Simulation summary

With PBEsol on r2SCAN geometries, we obtain for lanthanum diffusion via vacancies in RuTi (Pm-3m) (starting from La on Ru's site and a vacancy of Ru, whose lowest pair has La moved to Ti's site, rich limits set by the pure elements or spontaneous vacancies, ignoring other compounds) (remark: the same calculation in r2SCAN missed its lab check; a structure wasn't relaxed in its final electronic state; may not be converged with the cell's size; an upper bound; diffusion in real samples may be far faster) an activation energy of diffusion with equilibrium vacancies (Ru-rich) of 6.02 eV and an activation energy of diffusion with equilibrium vacancies (Ti-rich) of 4.51 eV.

Calculations on a bilayer of ZrSSe (S-Zr-Se from the bottom) on HfSe2 sliding from AbC AbC to AbC BcA stacking (sites lettered from the bottom, anions in capitals, strained to a common lattice) with r2SCAN+rVV10 (remark: not checked against measurements) yield an interlayer binding energy (in AbC AbC stacking) of 17.24 meV/Å², a sliding barrier (out of AbC AbC stacking) of 27.10 meV per unit cell, a sliding barrier per area (out of AbC AbC stacking) of 2.236 meV/Å², a sliding barrier (out of AbC BcA stacking) of 4.23 meV per unit cell and a peak interlayer shear stress (out of AbC AbC stacking) of 423 MPa.